DFT results

We ran DFT (r2SCAN) on LuCuSi [P63/mmc] and found that its field gradient Vzz (Lu) is -3.37 ×10²¹ V/m², its field gradient's asymmetry (Lu) is 0.00, its quadrupole coupling size (Lu) is 284 MHz, its highest NQR line (Lu) is 61.0 MHz, its field gradient Vzz (Cu) is 6.46 ×10²¹ V/m² and its field gradient's asymmetry (Cu) is 0.00.
When CsAgIn2I8 [P-3] is calculated with r²SCAN+rVV10, the field gradient Vzz (In) is -0.38 ×10²¹ V/m², the field gradient's asymmetry (In) is 0.00, the quadrupole coupling size (In) is 7.09 MHz and the highest NQR line (In) is 1.18 MHz.
We ran r²SCAN+rVV10 on La4OsRhCl2 [P2/m] and found that its field gradient Vzz (Rh) is -8.87 ×10²¹ V/m² and its field gradient's asymmetry (Rh) is 0.12.
We ran DFT (r2SCAN) on MgCu4ZnGa2 [P4/mmm] and found that its field gradient Vzz (Mg) is -0.24 ×10²¹ V/m², its field gradient's asymmetry (Mg) is 0.00, its quadrupole coupling size (Mg) is 1.16 MHz, its highest NQR line (Mg) is 0.349 MHz, its field gradient Vzz (Cu) is -0.07 ×10²¹ V/m² and its field gradient's asymmetry (Cu) is 0.56.
When alpha-Sr2VO4 [I4/mmm] is calculated with r²SCAN+U, the field gradient Vzz (Sr) is -4.23 ×10²¹ V/m², the field gradient's asymmetry (Sr) is 0.00, the quadrupole coupling size (Sr) is 31.2 MHz, the highest NQR line (Sr) is 5.20 MHz, the field gradient Vzz (V) is 5.77 ×10²¹ V/m² and the field gradient's asymmetry (V) is 0.00.
We ran DFT (r2SCAN) on Ca3Ga2 [Immm] and found that its field gradient Vzz (Ga) is 7.75 ×10²¹ V/m², its field gradient's asymmetry (Ga) is 0.51, its quadrupole coupling size (Ga) is 32.0 MHz and its highest NQR line (Ga) is 16.7 MHz.
When La4YSe5 [I4/m] is calculated with r²SCAN+rVV10, the field gradient Vzz (La) is 1.70 ×10²¹ V/m², the field gradient's asymmetry (La) is 0.42, the quadrupole coupling size (La) is 8.47 MHz, the highest NQR line (La) is 1.78 MHz, the field gradient Vzz (Y) is 3.98 ×10²¹ V/m² and the field gradient's asymmetry (Y) is 0.00.
We ran r²SCAN+U on Sr2Pb2DyCu3O8 [P4/mmm] and found that its field gradient Vzz (Sr) is -1.15 ×10²¹ V/m², its field gradient's asymmetry (Sr) is 0.00, its quadrupole coupling size (Sr) is 8.51 MHz, its highest NQR line (Sr) is 1.42 MHz, its field gradient Vzz (Pb) is -62.6 ×10²¹ V/m² and its field gradient's asymmetry (Pb) is 0.00.
When Ga2Al3O8 [C2/m] is calculated with DFT (r2SCAN), the field gradient Vzz (Ga) is 1.96 ×10²¹ V/m², the field gradient's asymmetry (Ga) is 0.41, the quadrupole coupling size (Ga) is 8.12 MHz and the highest NQR line (Ga) is 4.17 MHz.
We ran DFT (r2SCAN) on LuRh3B2 [P6/mmm] and found that its field gradient Vzz (B) is -0.49 ×10²¹ V/m², its field gradient's asymmetry (B) is 0.00, its quadrupole coupling size (B) is 0.477 MHz and its highest NQR line (B) is 0.238 MHz.
We ran r²SCAN+rVV10 on AgCd2GaSe4 [Cm] and found that its field gradient Vzz (Ag) is 4.41 ×10²¹ V/m², its field gradient's asymmetry (Ag) is 0.67, its field gradient Vzz (Ga) is -5.55 ×10²¹ V/m², its field gradient's asymmetry (Ga) is 0.07, its quadrupole coupling size (Ga) is 23.0 MHz and its highest NQR line (Ga) is 11.5 MHz.
We ran r²SCAN+U on Ba3Fe2SnO9 [P-3m1] and found that its field gradient Vzz (Fe) is 0.22 ×10²¹ V/m², its field gradient's asymmetry (Fe) is 0.00, its field gradient Vzz (Sn) is -0.54 ×10²¹ V/m² and its field gradient's asymmetry (Sn) is 0.00.